Simulation summary

With revPBE, we obtain for the (001) surface of Nb4AlTe8 in F-43m (5.6 Å film) a density of states within about 0.2 eV of the Fermi level of 0.968 states/eV per atom. Calculations on a (110) slab of AlZnPd (about 8 Å thick, with Ag for the outermost Zn) with PBEsol yield a density of states within about 0.2 eV of the Fermi level of 0.420 states/eV per atom.